Computed values

Formula & Space group & Theory & Result \\
\hline
Y₂MnS₄ & Cmc2₁ & r²SCAN+rVV10 & volume per atom 21.3 Å3/atom \\
Ca3Al2O6 & R-3c & r²SCANh & net magnetic moment μ 0.00 Bohr magnetons per atom \\
Mn₂CrWO₆ & P1 & r²SCAN+U & ΔHf -2.12 eV atom⁻¹ \\
KNaCr2S4 & Imma & DFT-PBE & net magnetic moment μ 0.75 Bohr magnetons per atom \\